formula  space group  system  functional  net magnetic moment [μB/atom]
VMoSe2Te2  P3m1, No. 156  -  r2SCAN+rVV10  0.2
LiCo3O6  C2/m  -2% biaxial strain in the (001) plane  DFT (PBEsol)  0.2
Nb3VO8  P2/m, No. 10  -4.5% isotropic strain within the (001) plane  DFT (PBE)  0.2
CsMnBi  P4/nmm, No. 129  -  LAK  0.0